First-principles data

* NiCo3Si4 [R3, rhombohedral], neutral vacancy on the Si sublattice (VSi) (next to 6 Co, 1 Ni and 6 Si), 32-atom cell, from the pure elements: GGA-PBE energy of formation 1.3 eV
* BaSnO3 (barium stannate) [Cmmm, orthorhombic], neutral vacancy on the Ba sublattice (VBa), under -1.2% of biaxial strain in the (110) plane, 30-atom cell, from the pure elements: PBE+D3 (remark: doubtful: it includes the strain energy of another functional's geometry) energy of formation 9.1 eV
* Al3AsSb2 [Cm, monoclinic], neutral Sb-on-Al antisite defect (SbAl) (next to 1 As and 3 Sb), 30-atom cell, from the pure elements: MACE-MPA-0 (machine-learned potential) energy of formation 1.3 eV
* marcasite-type RuSb2 [Pnnm], neutral H interstitial, 24-atom cell, Ru-rich: SevenNet-l3i5 (machine-learned potential) energy of formation -0.1 eV
* MoNbN2 [Pmm2, orthorhombic], neutral vacancy on the N sublattice (VN) (next to 2 Mo and 4 Nb), 32-atom cell, from the pure elements: SevenNet-0 (machine-learned potential) energy of formation 2.0 eV
* β-Pd3Mg, neutral vacancy on the Pd sublattice (VPd), 32-atom cell, Pd-rich: GGA-PBE (remark: doubtful: it includes the strain energy of another functional's geometry) energy of formation 1.1 eV
* AlGa4As5 [Cm, monoclinic], neutral vacancy on the As sublattice (VAs) (site 5 of 5), 30-atom cell, from the pure elements: GGA-PBE energy of formation 3.3 eV
* Ru2YSi2 [I4/mmm, tetragonal], neutral vacancy on the Y sublattice (VY), 25-atom cell, from the pure elements: BLYP (remark: doubtful: it includes the strain energy of another functional's geometry) energy of formation 3.6 eV
* Cu10HfSr [P6/mmm, hexagonal], neutral vacancy on the Cu sublattice (VCu) (site 3 of 3), 36-atom cell, from the pure elements: vdW-DF-cx (remark: doubtful: it includes the strain energy of another functional's geometry) energy of formation 0.5 eV
* MoNbS2Se2 [P-6m2, hexagonal], neutral vacancy on the Mo sublattice (VMo), 24-atom cell, from the pure elements: rev-vdW-DF2 energy of formation 5.0 eV
* HfSSe, neutral S vacancy in a sheet, 36-atom cell, from the pure elements: GGA-PBEsol (remark: doubtful: it includes the strain energy of another functional's geometry) energy of formation 3.5 eV
* Mg2Hg [Pnma], neutral Mg vacancy (site 1 of 2), 24-atom cell, Mg-rich: PET-OMat-S (machine-learned potential) energy of formation 0.7 eV
* WSiC2 [P3m1, trigonal], neutral vacancy on the W sublattice (VW), 36-atom cell, from the pure elements: LDA (remark: doubtful: it includes the strain energy of another functional's geometry) energy of formation 3.3 eV
* Cu8PdMg3 [P-4m2, tetragonal], neutral vacancy on the Cu sublattice (VCu) (12-fold site), 24-atom cell, from the pure elements: GGA-PBE (remark: doubtful: it includes the strain energy of another functional's geometry) energy of formation 0.7 eV
* MoWSe2Te2 [P3m1, trigonal], neutral vacancy on the Se sublattice (VSe) (next to 3 Mo), 24-atom cell, from the pure elements: LDA (remark: doubtful: it includes the strain energy of another functional's geometry) energy of formation 3.7 eV
* GeSi5N8 [I-4], neutral Ge-on-Si antisite (site 2 of 2), 28-atom cell, from the pure elements: GGA-PBE energy of formation 2.3 eV
* GeSi4 [Cm], neutral Li interstitial, 30-atom cell, Si-rich: PET-OMat-S (machine-learned potential) energy of formation 0.3 eV
* Mg3CdS3Te [P3m1, trigonal], neutral vacancy on the Te sublattice (VTe), 32-atom cell, from the pure elements: PET-MAD-S 1.6 (machine-learned potential) energy of formation 3.3 eV
* Cd5Se4Te [Cm], neutral Se vacancy (site 4 of 4), 30-atom cell, from the pure elements: GGA-PBE energy of formation 2.6 eV
* Be2YNbSi2 [P-3m1], neutral Be vacancy, 24-atom cell, from the pure elements: RPBE (remark: doubtful: it includes the strain energy of another functional's geometry) energy of formation 0.7 eV
* Ga7Te10 [R32, rhombohedral], neutral vacancy on the Ga sublattice (VGa) (site 3 of 3), 34-atom cell, Te-rich: r²SCAN energy of formation 1.0 eV
* W2NbCN2 [P-6m2, hexagonal], neutral vacancy on the W sublattice (VW), 24-atom cell, from the pure elements: MS2 (remark: doubtful: it includes the strain energy of another functional's geometry) energy of formation 2.9 eV
* Y2BiO2 [I4/mmm], neutral C interstitial, under -0.75% of biaxial strain in the (001) plane (on the ordered crystal's own axes), 25-atom cell, from the pure elements: GGA-PBE (remark: doubtful: it includes the strain energy of another functional's geometry) energy of formation 3.8 eV
* Ni2CuAl3 [Cmmm], neutral Cu-on-Ni antisite, 24-atom cell, from the pure elements: GGA-PBE (remark: doubtful: it includes the strain energy of another functional's geometry) energy of formation 1.0 eV
* Al5GaAs6 [P3m1, trigonal], neutral vacancy on the Ga sublattice (VGa), 48-atom cell, from the pure elements: GGA-PBE (remark: doubtful) energy of formation 3.3 eV
* MoW3S2Se6 [Pm, monoclinic], neutral vacancy on the W sublattice (VW) (site 1 of 3), 24-atom cell, from the pure elements: GGA-PBE (remark: doubtful: it includes the strain energy of another functional's geometry) energy of formation 4.7 eV
* GaIn2Al2P5 [Pm, monoclinic], neutral vacancy on the P sublattice (VP) (site 8 of 10), 40-atom cell, from the pure elements: SevenNet-0+D3(BJ) (machine-learned potential) energy of formation 2.5 eV
* TiNbAlC [P-6m2], neutral Al-on-C antisite, under +0.5% of biaxial strain in the (0001) plane, 32-atom cell, from the pure elements: PET-MAD-S 1.6 (machine-learned potential) energy of formation 6.5 eV
* Ta5ZrC6 [P-3m1, trigonal], neutral vacancy on the Zr sublattice (VZr), 48-atom cell, from the pure elements: GGA-PBEsol energy of formation 6.3 eV
* Zr2HfN3 [P-3m1, trigonal], neutral vacancy on the Hf sublattice (VHf), 24-atom cell, from the pure elements: AM05 (remark: doubtful: it includes the strain energy of another functional's geometry) energy of formation 3.3 eV
* HfN [P63/mmc], neutral Hf vacancy, under +1% of biaxial strain in the (0001) plane, 36-atom cell, Hf-rich: PET-MAD-S 1.6 (machine-learned potential) energy of formation 3.4 eV
* SnGe [P2_1/m, monoclinic], neutral vacancy on the Ge sublattice (VGe) (next to 1 Ge and 3 Sn), 24-atom cell, Sn-rich: r²SCAN (remark: doubtful: it includes the strain energy of another functional's geometry) energy of formation 2.5 eV